* TiNb₄Mn₅ (space group P4/mmm): r2SCAN meta-GGA mean atomic volume 14.0 Å3/atom
* La₂Ru₃Si₅ (space group Ibam): r2SCAN meta-GGA mean atomic volume 17.4 Å3/atom
* Sr₃Mn₂O₆ (space group I4/mmm): r2SCAN+U mean atomic volume 13.5 Å3/atom
* WPt6Ga (space group P4/mmm): r2SCAN meta-GGA mean atomic volume 15.2 Å3/atom
* LaPd₆Ge₄ (space group P-6m2): r2SCAN meta-GGA mean atomic volume 16.8 Å3/atom
* Ag₅PdBr₈ (space group I-4): r2SCAN+rVV10 mean atomic volume 25.1 Å3/atom
* CaCr₂Al₂₀ (space group Fd-3m): r2SCAN meta-GGA mean atomic volume 16.2 Å3/atom
* C₁₀H₁₈N₂NiO₈ (space group P2₁/c): r2SCAN+rVV10 mean atomic volume 8.9 Å3/atom
* Er₁₁In₆Si₄ (space group I4/mmm): r2SCAN meta-GGA mean atomic volume 24.4 Å3/atom
* ScInSnF₆ (space group P3m1): r2SCAN+rVV10 mean atomic volume 16.6 Å3/atom
* Y₂NiRuGa₄ (space group Amm2): r2SCAN meta-GGA mean atomic volume 17.8 Å3/atom
* Na3In3HfS8 (space group R-3m): r2SCAN meta-GGA mean atomic volume 22.2 Å3/atom
* NaLa₂AlS₅ (space group Cmc2₁): r2SCAN meta-GGA mean atomic volume 22.6 Å3/atom
* Ca₂GaBi₄ (space group I4/mmm): r2SCAN+rVV10 mean atomic volume 30.6 Å3/atom
* Cs₂CaP₂O₆ (space group R-3m): r2SCAN meta-GGA mean atomic volume 16.4 Å3/atom
* Ba₆IrCu (space group R-3): r2SCAN meta-GGA mean atomic volume 50.3 Å3/atom
* La₂SbS₅Br (space group Pnma): r2SCAN meta-GGA mean atomic volume 24.7 Å3/atom
* K₄Cm₂(CO₃)₃F₄ (space group C2): r2SCAN meta-GGA mean atomic volume 14.9 Å3/atom
* RuSb₂Te (space group Immm): r2SCAN+rVV10 mean atomic volume 25.2 Å3/atom
* Ag₃CdF₇ (space group Cm): r2SCAN meta-GGA mean atomic volume 14.5 Å3/atom
* Sr₈CaMg₂ (space group C2/m): r2SCAN meta-GGA mean atomic volume 48.1 Å3/atom
* V₃CoRu₂ (space group P4/mmm): r2SCAN meta-GGA mean atomic volume 13.0 Å3/atom
* SrZnGaAl2 (space group I4mm): r2SCAN meta-GGA mean atomic volume 20.5 Å3/atom
* Zr₂N₂Te (space group Immm): r2SCAN meta-GGA mean atomic volume 19.7 Å3/atom
* La6CoPt2 (space group P21/c): r2SCAN meta-GGA mean atomic volume 30.4 Å3/atom
* Pd₂AuAl₂ (space group Cmc2₁): r2SCAN meta-GGA mean atomic volume 15.3 Å3/atom
* KAlSn₂F₈ (space group P-1): r2SCAN meta-GGA mean atomic volume 16.4 Å3/atom
* C₁₂H₆N₄O₂Zn (space group Pc): r2SCAN+rVV10 mean atomic volume 10.4 Å3/atom
* CaScTaIr₂ (space group I-4m2): r2SCAN meta-GGA mean atomic volume 20.9 Å3/atom
* PbHgCl4 (space group C2/c): r2SCAN+rVV10 mean atomic volume 27.1 Å3/atom
* Cu₃HfS₄ (space group Amm2): r2SCAN meta-GGA mean atomic volume 17.9 Å3/atom
* KAg₂PuCl₆ (space group R-3): r2SCAN+rVV10 mean atomic volume 28.2 Å3/atom